DFT results

When a F interstitial in Ca2Bi2O5 (space group P-1) is calculated with r²SCAN, against HSE06's band edges, the donor transition level below the conduction band minimum is 2.58 eV, the deepest defect level measured from the nearest band edge is 1.17 eV and the acceptor ionization energy is 1.17 eV.
We ran DFT-r2SCAN on α-BiNbO4 and found that its E_form is -2.30 eV/atom.
When half-Heusler LaPtBi (space group F-43m) is calculated with DFT-r2SCAN, the E_form is -1.17 eV/atom.
We ran r²SCAN+rVV10 on infinite-layer CaCuO2 and found that its E_form is -2.06 eV/atom.
We ran r²SCAN+rVV10 on Sn3WO6 (space group C2/c) and found that its compression modulus is 34 GPa.
When Ti3Al7 (space group C2/m) is calculated with DFT-r2SCAN, the shear modulus G is 87 GPa and the modulus of elasticity is 210 GPa.
We ran DFT-r2SCAN on the (100) face of Hf3Zr6O (space group Cmc21) and found that its surface energy σ is 1.92 J m⁻².
When the (100) face of HfNi4Pd (space group F-43m) (without spin polarization) is calculated with DFT-PBEsol, the surface energy σ is 2.57 J m⁻².
When stannite Cu2ZnGeS4 (space group I-42m) is calculated with HSE06 with spin-orbit coupling where it matters, averaged at 300 K, over all directions, the HSE06 mean hole effective mass m_h* is 0.82 m0.
When ZnInAsTe (space group R3m) is calculated with DFT-HSE06, the theoretical E_gap is 1.01 eV.
When a neutral Cu monovacancy in IrCuAl2 (space group Cmme) (Cu-rich chemical potentials) is calculated with DFT-r2SCAN, the energy of formation is 0.50 eV.
We ran r²SCAN+rVV10 on Na4P2Se6 (space group Cmce) and found that its ρ_calc is 3.40 g/cm3, its energy relative to competing phases is -25 meV/atom and its E_coh is 3.16 eV/atom.
When TiSi2O6 (space group C2/c) is calculated with the study of doping limits (r²SCAN, against HSE06's band edges), the p-type pinning level E_pin − E_VBM is 1.35 eV and the n-type doping limit below the conduction band minimum is -1.03 eV.
We ran r²SCAN+rVV10 on Y4Ni3Bi8 (space group P-4m2) and found that its ρ_calc is 9.73 g/cm3, its energy relative to competing phases is 40 meV/atom, its E_coh is 4.07 eV/atom and its N(E_F) is 0.49 per eV per atom.
When the (115) face of Pd15AgSn4 (space group P4/mmm) is calculated with DFT-r2SCAN, the non-dissociative H2O adsorption energy with the r2SCAN functional is -0.38 eV.
We ran DFT-r2SCAN on the (0001) face of Ca3Pd2Zn2As4 (space group P-3m1) (remark: on (0001), S next to Zn, H to As) and found that its ΔE‡_diss(H2S*, r²SCAN) is 0.43 eV, its dissociative adsorption barrier of gas-phase H2S (r2SCAN) is 0.05 eV, its adsorption energy ΔE_ads of H2S dissociated into neighboring fragments, calculated with r2SCAN is -0.01 eV and its r2SCAN saddle-point energy for H2S dissociation is 0.047 eV.